Computed values

formula  space group  method  remark  electron effective mass [m_e]
MgCd2ZnTe4  R3m  r2SCAN  -  0.13
Hg3S2Se  Imm2  HISS  -  0.05
AuCa2P  Fm-3m  r2SCAN  -  0.17
pseudocubic Si3P4  P-43m  LDA  -  0.37
AlCsSe3  Cc  r2SCAN  -  1.47
InCsBr3  Imm2  r2SCAN  -  1.25
FrLiCdTeSe  C2221  PBEsol  -  0.15
ZrP2O6F2  P-3m1  AK13  doubtful  1.46